DFT results

Formula; Space group; System; Theory; Remark; Result
Fr2BiP2; Fmmm; -; PET-MAD-S 1.6 (machine-learned potential); -; largest normal-mode wavenumber at the simulation cell's Brillouin-zone center 495.5 cm^-1
Ti3Mo2Co; P4/mmm; -; PET-OMat-S (machine-learned potential); -; "G_VRH 31.20 GPa; VRH Young's modulus 88.13 GPa; single-crystal elastic constant C11 221.7 GPa; single-crystal elastic constant C12 153.7 GPa; single-crystal elastic constant C13 128.3 GPa; single-crystal elastic constant C33 239.8 GPa"
L21 Ni2CuSb; -; -; SCAN; -; "average DOS within approximately ±0.2 eV of the Fermi level 0.467 states/eV per atom; Fermi velocity averaged over the Fermi surface 6.762 10⁵ m/s"
Pb2Mn2S3Te; Pm; -; r²SCAN; not the ground state; wavenumber of the lowest-lying optical phonon at the Brillouin zone centre (negative if imaginary) 29.00 cm^-1
Rb2KNa3F6; C2; -; r²SCAN; doubtful: the cell and its end members may not have kept one structure; mixing enthalpy with respect to Immm RbNa2F3 and Immm RbK2F3 16.59 meV/atom
Nb4Al3; P6/mmm; -; r²SCAN; -; "unit cell dimension a 5.181 angstrom; lattice parameter c 5.047 angstrom; mass density 6.405 g/cc; mean nearest-neighbor separation 2.630 angstrom"
Cd3Cu2ZnO6; C2; -; PBEsol+SOC; -; "average DOS within approximately ±0.4 eV of the Fermi level 0.507 states/eV per atom; largest local spin magnetic moment μ_spin 0.489 Bohr magnetons; magnitude of the largest atomic orbital magnetic moment 0.071 Bohr magnetons"
Sr2YLaIr; P4/mmm; -; BLYP; without LO-TO splitting; highest optical phonon frequency at Γ 155 cm^-1
ScCoRhSi2; I-4m2; -; rSCAN; -; calculated E_g 0.00 eV
Pb2Mg2S3Se; Pmm2; -; TM; -; cell volume per atom 29.0 Å³/atom
CsRb2MgBr5; Immm; -0.75% biaxial strain parallel to (100); GGA-PBEsol; -; cell volume per atom 35.6 Å³/atom
CaPbWO6; P312; -; PET-MAD-S 1.6 (machine-learned potential); -; "G_VRH 38.95 GPa; VRH Young's modulus 103.3 GPa; single-crystal elastic constant C11 215.1 GPa; single-crystal elastic constant C12 128.3 GPa; single-crystal elastic constant C13 57.66 GPa; single-crystal elastic constant C33 95.80 GPa"